Calculated properties

Formula & Symmetry & Method & Remark & Result \\
\hline
CoMoTa$_{2}$ & #225 & PBE & - & elastic stiffness constant C$_{11}$ 342.5 GPa; elastic stiffness constant C$_{12}$ 155.8 GPa; elastic stiffness constant C$_{44}$ 91.97 GPa; Poisson's ratio ν$_{H}$ in the Hill approximation 0.314; v$_{L}$ (polycrystal) 4.999 km s⁻¹; shear sound speed (polycrystalline) 2.603 km s⁻¹ \\
CuNaK$_{4}$Sb$_{2}$ & #166 & SevenNet-0 (machine-learned potential) & - & elastic stiffness constant C$_{11}$ 27.47 GPa; elastic stiffness constant C$_{12}$ 15.99 GPa; elastic stiffness constant C$_{13}$ 7.49 GPa; elastic stiffness constant C$_{33}$ 35.35 GPa; elastic stiffness constant C$_{44}$ 2.61 GPa; frequency of the highest optical mode at Γ in the computed cell 244.8 1/cm \\
HgMnRb$_{2}$F$_{6}$ & #225 & PBEsol & - & elastic stiffness constant C$_{11}$ 48.44 GPa; elastic stiffness constant C$_{12}$ 5.50 GPa; elastic stiffness constant C$_{44}$ -3.13 GPa; largest local magnetic moment (spin contribution) 2.482 μ_B \\
lanthanum lutetium oxide & #156 & MACE-MPA-0+D3(BJ) (machine-learned potential) & doubtful: the cell is unstable against strain in DFT & elastic stiffness constant C$_{11}$ 181.7 GPa; elastic stiffness constant C$_{12}$ 159.6 GPa; elastic stiffness constant C$_{13}$ 85.72 GPa; elastic stiffness constant C$_{33}$ 169.8 GPa; elastic stiffness constant C$_{44}$ 59.98 GPa \\
RbZnCl3 & P63/mmc & PBEsol & - & elastic stiffness constant C$_{11}$ 33.87 GPa; elastic stiffness constant C$_{12}$ 12.01 GPa; elastic stiffness constant C$_{13}$ 6.87 GPa; elastic stiffness constant C$_{33}$ 54.14 GPa; elastic stiffness constant C$_{44}$ -0.74 GPa; frequency of the highest optical mode at Γ in the computed cell 272.3 1/cm \\
InLa$_{3}$ & #225 & PBE & doubtful: the cell is unstable against strain in DFT & elastic stiffness constant C$_{11}$ 22.51 GPa; elastic stiffness constant C$_{12}$ 41.61 GPa; elastic stiffness constant C$_{44}$ 22.72 GPa \\
Ag3La & Fm-3m & PBEsol & - & elastic stiffness constant C$_{11}$ 78.72 GPa; elastic stiffness constant C$_{12}$ 74.05 GPa; elastic stiffness constant C$_{44}$ -2.90 GPa; frequency of the highest optical mode at Γ in the computed cell 138.7 1/cm \\
ordered AuZn$_{0.25}$Cd$_{0.75}$ & #166 & PET-MAD-S 1.6 (machine-learned potential) & doubtful: it relaxed to a cell whose proportions differ from the given one's by over 8% & elastic stiffness constant C$_{11}$ 73.44 GPa; elastic stiffness constant C$_{12}$ 76.99 GPa; elastic stiffness constant C$_{13}$ 93.66 GPa; elastic stiffness constant C$_{33}$ 159.5 GPa; elastic stiffness constant C$_{44}$ 28.06 GPa; frequency of the highest optical mode at Γ in the computed cell 168.8 1/cm \\